compound, space group, functional, result
Hf2Au3, "I4/mmm, No. 139", DFT (r2SCAN), "ω_p 3.35 eV; square root of the mean-square Fermi velocity 3.51 ×10⁵ m/s; resistivity–mean free path product (ρλ) 17.3 ×10⁻¹⁶ Ω m²; lowest free-carrier plasma energy 2.04 eV; ω_p,max 3.84 eV; product of bulk resistivity and mean free path (ρ_0λ) along the optimal axis 13.5 ×10⁻¹⁶ Ω m²"
germanium(IV) oxide (GeO2), "Fddd, No. 70", DFT (r2SCAN), m_e* 0.42 m₀
Ca2TaN3, "Cmce, No. 64", DFT (r2SCAN), mass per unit volume 5.37 g/cm3
SrY4Mg5, P4/mmm, DFT (r2SCAN), ρ × λ (worst axis) 32.0 ×10⁻¹⁶ Ω m²; spin polarization P of the electric current 14 %
ScNiIr2B, "P4/mmm, No. 123", DFT (r2SCAN), formation energy -0.68 eV per atom
Ca3CdS4, "P4/mmm, No. 123", DFT (r2SCAN), ⟨q_Bader⟩(Ca) 1.52 e; ⟨q_Bader⟩(Cd) 1.01 e; ⟨q_Bader⟩(S) -1.39 e
Ra2CuPoO6, "I4/mmm, No. 139", r2SCAN shifted to the HSE06 gap, long-wavelength refractive index 3.06; high-frequency dielectric constant 9.38; refractive index at 589 nm 2.55; Δn (long-wavelength limit) 0.094; 589 nm birefringence 0.584; photon energy hν at the 1 per micron onset of direct absorption 0.87 eV
Rb2(OH)Br, "P2_1/m, No. 11", r2SCAN+rVV10, V_zz(O) 14.4 ×10²¹ V/m²; EFG asymmetry parameter η at the O site 0.06; absolute value of the nuclear quadrupole coupling constant of oxygen 8.89 MHz; highest-frequency O NQR line 2.67 MHz; V_zz(H) 4.58 ×10²¹ V/m²; EFG asymmetry parameter η at the H site 0.00
Pd8Si2Sb, "C2/m, No. 12", DFT (r2SCAN), first-neighbor distance r(Pd–Si) 2.39 angstrom; first-neighbor distance r(Pd–Sb) 2.66 angstrom
Eu2SiSe4, "P2_1/m, No. 11", r2SCAN+rVV10, first-neighbor distance r(Si–Se) 2.26 angstrom; first-neighbor distance r(Eu–Se) 3.04 angstrom
La2CoNi3As4, P-4m2, DFT (r2SCAN), average Bader volume of La 20.3 Å^3; average Bader volume of Co 13.4 Å^3; average Bader volume of Ni 13.2 Å^3; average Bader volume of As 19.3 Å^3
BaAu3Ge, "P4/nmm, No. 129", DFT (r2SCAN), 5p orbital population per Ba atom (occupied states) 6.0; occupied Ba 5p band centre relative to E_F -13.94 eV; 5d orbital population per Au atom (occupied states) 9.7; occupied Au 5d band centre relative to E_F -4.75 eV; 4s orbital population per Ge atom (occupied states) 1.6; occupied Ge 4s band centre relative to E_F -9.11 eV